Formula  Space group  Method  E_form [eV per atom]
Ca₂Pd₄Al₃ intermetallic  Cmce  r²SCAN+rVV10  -0.82